{"formula": "rhombohedral Ca3SiO5", "xc": "r²SCAN", "Δa/a (%) per 1% ΔV/V": 0.29, "per cent change in c-axis length for a unit-cell volume change of 1 per cent": 0.42}
{"formula": "hexagonal WO3", "sg": "P63/mcm, #193", "xc": "r²SCAN", "Δa/a (%) per 1% ΔV/V": 0.40, "per cent change in c-axis length for a unit-cell volume change of 1 per cent": 0.21}
{"formula": "Cs5Nb2S4Br9", "sg": "Immm", "xc": "r2SCAN+rVV10", "Δa/a (%) per 1% ΔV/V": 0.39, "axial strain εb (%) at a volume strain of 1%": 0.23, "per cent change in c-axis length for a unit-cell volume change of 1 per cent": 0.37}
{"formula": "SnHgRb2Te4", "sg": "I-42m, #121", "xc": "r2SCAN+rVV10", "Δa/a (%) per 1% ΔV/V": 0.38, "per cent change in c-axis length for a unit-cell volume change of 1 per cent": 0.25}
{"formula": "K2NiF4-type Ca2GeO4", "xc": "r²SCAN", "Δa/a (%) per 1% ΔV/V": 0.38, "per cent change in c-axis length for a unit-cell volume change of 1 per cent": 0.25}
{"formula": "Zn2Ge3O8", "sg": "C2/m, #12", "xc": "r²SCAN", "Δa/a (%) per 1% ΔV/V": 0.47, "axial strain εb (%) at a volume strain of 1%": 0.27, "per cent change in c-axis length for a unit-cell volume change of 1 per cent": 0.25}
{"formula": "tetragonal NbYO4", "sg": "I41/a, #88", "xc": "r²SCAN", "Δa/a (%) per 1% ΔV/V": 0.27, "per cent change in c-axis length for a unit-cell volume change of 1 per cent": 0.46}
{"formula": "tetragonal Bi2Pd", "xc": "r2SCAN+rVV10", "Δa/a (%) per 1% ΔV/V": 0.19, "per cent change in c-axis length for a unit-cell volume change of 1 per cent": 0.62}
{"formula": "MgZn2S3", "sg": "Cmc21", "xc": "r²SCAN", "Δa/a (%) per 1% ΔV/V": 0.35, "axial strain εb (%) at a volume strain of 1%": 0.33, "per cent change in c-axis length for a unit-cell volume change of 1 per cent": 0.32}
{"formula": "Al3Ca3SbSi2O14", "sg": "P321, #150", "xc": "r²SCAN", "Δa/a (%) per 1% ΔV/V": 0.40, "per cent change in c-axis length for a unit-cell volume change of 1 per cent": 0.21}
{"formula": "Ba2N", "sg": "R-3m, #166", "xc": "r2SCAN+rVV10", "Δa/a (%) per 1% ΔV/V": 0.27, "per cent change in c-axis length for a unit-cell volume change of 1 per cent": 0.47}
{"formula": "CsAsF4", "sg": "P21, #4", "xc": "r²SCAN", "Δa/a (%) per 1% ΔV/V": 0.26, "axial strain εb (%) at a volume strain of 1%": 0.38, "per cent change in c-axis length for a unit-cell volume change of 1 per cent": 0.49}
{"formula": "Sc2SrS4", "sg": "Pnma, #62", "xc": "r²SCAN", "Δa/a (%) per 1% ΔV/V": 0.40, "axial strain εb (%) at a volume strain of 1%": 0.32, "per cent change in c-axis length for a unit-cell volume change of 1 per cent": 0.29}
{"formula": "Mn5O8", "sg": "C2/m, #12", "xc": "r2SCAN+U", "Δa/a (%) per 1% ΔV/V": 0.33, "axial strain εb (%) at a volume strain of 1%": 0.29, "per cent change in c-axis length for a unit-cell volume change of 1 per cent": 0.28}
{"formula": "Cu2CdSnTe4", "sg": "I-42m", "xc": "r2SCAN+rVV10", "Δa/a (%) per 1% ΔV/V": 0.34, "per cent change in c-axis length for a unit-cell volume change of 1 per cent": 0.32}
{"formula": "Ti3O3N2", "sg": "Cm, #8", "xc": "r²SCAN", "Δa/a (%) per 1% ΔV/V": 0.40, "axial strain εb (%) at a volume strain of 1%": 0.22, "per cent change in c-axis length for a unit-cell volume change of 1 per cent": 0.38}
{"formula": "PtTe2", "sg": "P-3m1", "xc": "r2SCAN+rVV10", "Δa/a (%) per 1% ΔV/V": 0.07, "per cent change in c-axis length for a unit-cell volume change of 1 per cent": 0.85}
{"formula": "1T-MoS2", "sg": "P-3m1", "xc": "r2SCAN+rVV10", "Δa/a (%) per 1% ΔV/V": 0.08, "per cent change in c-axis length for a unit-cell volume change of 1 per cent": 0.83}
{"formula": "Ga4Co3", "sg": "R-3m, #166", "xc": "r²SCAN", "Δa/a (%) per 1% ΔV/V": 0.32, "per cent change in c-axis length for a unit-cell volume change of 1 per cent": 0.37}
{"formula": "famatinite Cu3SbS4", "sg": "I-42m, #121", "xc": "r²SCAN", "Δa/a (%) per 1% ΔV/V": 0.34, "per cent change in c-axis length for a unit-cell volume change of 1 per cent": 0.32}
{"formula": "Sc4As3S", "sg": "Cmmm, #65", "xc": "r²SCAN", "Δa/a (%) per 1% ΔV/V": 0.34, "axial strain εb (%) at a volume strain of 1%": 0.33, "per cent change in c-axis length for a unit-cell volume change of 1 per cent": 0.33}
{"formula": "MnBaTeO6", "sg": "P312, #149", "xc": "r2SCAN+U", "Δa/a (%) per 1% ΔV/V": 0.22, "per cent change in c-axis length for a unit-cell volume change of 1 per cent": 0.57}
{"formula": "SmAuSn", "sg": "P63mc", "xc": "r²SCAN", "Δa/a (%) per 1% ΔV/V": 0.25, "per cent change in c-axis length for a unit-cell volume change of 1 per cent": 0.51}
{"formula": "Lu2Cs3Cl9", "sg": "R-3c, #167", "xc": "r2SCAN+rVV10", "Δa/a (%) per 1% ΔV/V": 0.31, "per cent change in c-axis length for a unit-cell volume change of 1 per cent": 0.38}
{"formula": "TeSO4", "sg": "Ima2", "xc": "r²SCAN", "Δa/a (%) per 1% ΔV/V": 0.08, "axial strain εb (%) at a volume strain of 1%": 0.32, "per cent change in c-axis length for a unit-cell volume change of 1 per cent": 0.60}
{"formula": "ZnCN2", "sg": "I-42d", "xc": "r²SCAN", "Δa/a (%) per 1% ΔV/V": 0.63, "per cent change in c-axis length for a unit-cell volume change of 1 per cent": -0.26}
{"formula": "MgB7", "sg": "Imma, #74", "xc": "r²SCAN", "Δa/a (%) per 1% ΔV/V": 0.27, "axial strain εb (%) at a volume strain of 1%": 0.40, "per cent change in c-axis length for a unit-cell volume change of 1 per cent": 0.33}
{"formula": "V5S4", "sg": "I4/m", "xc": "r²SCAN", "Δa/a (%) per 1% ΔV/V": 0.25, "per cent change in c-axis length for a unit-cell volume change of 1 per cent": 0.51}
{"formula": "ordered Mg0.5Hg0.5S", "sg": "R3m, #160", "xc": "r²SCAN", "Δa/a (%) per 1% ΔV/V": 0.33, "per cent change in c-axis length for a unit-cell volume change of 1 per cent": 0.35}
{"formula": "ScPt2Si", "sg": "Cmcm", "xc": "r²SCAN", "Δa/a (%) per 1% ΔV/V": 0.36, "axial strain εb (%) at a volume strain of 1%": 0.40, "per cent change in c-axis length for a unit-cell volume change of 1 per cent": 0.24}
{"formula": "Au11PdLa", "sg": "C2/m, #12", "xc": "r²SCAN", "Δa/a (%) per 1% ΔV/V": 0.44, "axial strain εb (%) at a volume strain of 1%": 0.39, "per cent change in c-axis length for a unit-cell volume change of 1 per cent": 0.18}
{"formula": "WBa2O5", "sg": "Pnma, #62", "xc": "r²SCAN", "Δa/a (%) per 1% ΔV/V": 0.44, "axial strain εb (%) at a volume strain of 1%": 0.28, "per cent change in c-axis length for a unit-cell volume change of 1 per cent": 0.28}